Simulation summary

[HSE06+D3(BJ)] Cs2LiGaH4F2 (C2/m) (remark: doubtful: it includes the strain energy of another functional's geometry): mixing energy relative to Cs2LiGaF6 and Cs2LiGaH6 in the P-3m1 structure = -7.876 meV/atom